Computed values

We ran r2SCAN with half a core hole on an O atom (of a hydroxyl; neighbours Ga at 2.12 Å (which has 5 O), In at 2.23 Å (6 O), In at 2.27 Å (5 O); H at 0.964 Å; 0.96 Å from the defect) at interstitial H (charge +1; as a hydroxyl; nearest metals In at 2.6 Å, Ga at 2.6 Å, In at 3.0 Å, Ga at 3.0 Å and Zn at 3.5 Å) in low-density amorphous InGaZnO4 (5.53 g/cm³) (remark: such values missed their lab check; a learned potential made the glass; includes a lasting rearrangement of the glass) and found that its O K-edge NEXAFS onset shift referenced to the same atom without the defect is 2.19 eV and its O K-edge XAS centroid shift vs. the same atom in the defect-free structure is 1.18 eV.